Simulation summary

Al4NPAs2 in R3m was studied in PET-OMat-S (machine-learned potential), where its E_f equals -0.5 eV/atom.
tetragonal HgBa2Ca2Pd3O8 in P4/mmm was studied in DFT-LDA (remark: doubtful: it includes the strain energy of another functional's geometry), where its E_f equals -1.9 eV/atom.
trigonal CdBeSeTe in P3m1 was studied in DFT-LDA, where its E_f equals -0.2 eV/atom.
Within vdW-DF-cx, trigonal tantalum monocarbide in P3m1 (remark: doubtful: it includes the strain energy of another functional's geometry) is found to have an E_f of 0.5 eV/atom. In experiments on TaC (Fm-3m), the formation enthalpy is -34.3 kcal/mol (298 K).
Within PET-MAD-S 1.6 (machine-learned potential), rhombohedral Sb2PAs in R3m is found to have an E_f of 0.3 eV/atom.
Within PW91, rhombohedral lead hafnium tin oxide (Pb2HfSnO6) in R3m is found to have an E_f of -2.1 eV/atom.
monoclinic hafnium titanium niobium nitride (Hf2Ti3NbN6) in C2/m was studied in r²SCAN, where its E_f equals -1.8 eV/atom.
tetragonal palladium silicide (PdSi2) in I4/mcm was studied in GGA-PBE (remark: doubtful: it includes the strain energy of another functional's geometry), where its E_f equals -0.1 eV/atom.
Within RPBE, trigonal Cd6S3SeTe2 in P3m1 (remark: doubtful: it includes the strain energy of another functional's geometry) is found to have an E_f of -0.5 eV/atom.
Within PBE+rVV10L, TiSnSe4 in P-3m1 (remark: doubtful: it includes the strain energy of another functional's geometry) is found to have an E_f of -0.7 eV/atom.
trigonal W2Ta2Se7Te in P3m1 was studied in PET-OMAD-S (machine-learned potential) (remark: doubtful: it includes the strain energy of another functional's geometry), where its E_f equals -0.6 eV/atom.
Within PBE+U, orthorhombic lithium manganese tin oxide (LiMnSnO4) in Imma is found to have an E_f of -2.1 eV/atom.
tetragonal copper thallium sulfide (Cu2TlS2) in I4/mmm was studied in GGA-PBE, where its E_f equals -0.3 eV/atom.
rhombohedral tantalum niobium phosphide (TaNb4P5) in R-3m was studied in PET-OMat-S (machine-learned potential), where its E_f equals -0.6 eV/atom.
Within DFT-LDA, rhombohedral Ge2ZrTiO6 in R3m (remark: doubtful: it includes the strain energy of another functional's geometry) is found to have an E_f of -2.6 eV/atom.
Within DFT-LDA, HgCdSTe in R3m is found to have an E_f of -0.4 eV/atom.